Simulation summary

| crystal | space group | method | result | expt. |
|---|---|---|---|---|
| Ga3CuSe5 | P1 | r²SCAN+rVV10 | volumetric mass density 5.35 g/cm^3; E_compound − E_competing phases -3 meV/atom; cohesive energy Ec 3.61 eV atom⁻¹ | - |
| lithium gadolinium double molybdate (LiGdMo2O8) | P2/c | r2SCAN meta-GGA | volumetric mass density 5.45 g/cm^3; E_compound − E_competing phases 18 meV/atom; cohesive energy Ec 5.85 eV atom⁻¹ | LiGdMo2O8 (scheelite, I41/a): density 5.25 g/cm³ (single crystal, X-ray) |
| ordered MgSe0.2S0.8(01-18) slab | R-3m | r²SCAN+rVV10 | surface formation energy 0.84 J/m^2 | - |
| Au4Pt7Mg3(010) slab | Cmmm | r2SCAN meta-GGA | work function 4.70 eV | - |
| tantalum(V) oxide (Ta2O5) | C2/m | r²SCAN+rVV10 | net magnetic moment μ 0.00 μB/atom | - |
| HgTe | Pnnm | r²SCAN+rVV10 | formation energy from the elements -0.15 eV atom⁻¹ | HgTe (F-43m): formation enthalpy -7.6 kcal/mol (298 K) |
| Be2ZrScSi2 | P-3m1 | r2SCAN meta-GGA | net magnetic moment μ 0.00 μB/atom | - |
| Ag2BaSiS4 | I-42m | r2SCAN meta-GGA | volumetric mass density 4.58 g/cm^3; E_compound − E_competing phases -26 meV/atom; cohesive energy Ec 4.10 eV atom⁻¹ | - |
| Co5Ge | C2/m | r2SCAN meta-GGA | largest local moment 1.91 Bohr magnetons; magnetisation μ0M 1.46 T; magnitude of the spin polarisation of the Fermi-level density of states 56 %; FM stabilisation energy against the most favourable competing order 30 meV per magnetic atom | - |
| vanadium(II) phosphate (V3(PO4)2) | Cmc2_1 | r²SCAN+U | shear modulus 51 GPa; E 131 GPa | - |
| Ta3YN6(10-3) slab | P2_1/m | r2SCAN meta-GGA | surface formation energy 1.12 J/m^2 | - |
| Zn4PS2I | I-42m | r2SCAN meta-GGA | net magnetic moment μ 0.00 μB/atom | - |